* the aqueous oxidation of the Si-H bond of Si(SiH3)2(OH)-H (a cluster model of silicon) by H2O2 with HCl, 3 further explicit waters, etchant at 1 mol/L, its parts already together, multistep oxidation: r2SCAN-D4/SMD//B3LYP-D4 (remark: this method missed its lab check) largest free energy barrier at 25 °C measured from the reactants or any preceding minimum 69.8 kJ mol⁻¹, log10 k (Eyring, per bond, k in s⁻¹, 25 °C, 1 M preassociated etchant) 0.6
* breaking in water of the tantalum–oxygen bond of TaO(OH)₂-OTaO(OH)₂, a cluster mimicking Ta₂O₅, by NH₂OH binding through its own oxygen, 3 extra explicit H2O, [etchant] = 1 M, incoming ligand coordinates to the metal first: PBE0-D3(BJ)/SMD//B3LYP-D4 (remark: this method missed its lab check; the metal has fewer neighbors than in many solids, so may react far more easily than its film; the metal may hold too few waters; ωB97M-V's barriers on metals are below measured ones; forms with a further bridge, which can be much lower, were left out) largest free energy barrier at 25 °C measured from the reactants or any preceding minimum 56.6 kJ mol⁻¹, log₁₀(k_TST/s⁻¹) per bond (25 °C, [etchant] = 1 M) 2.9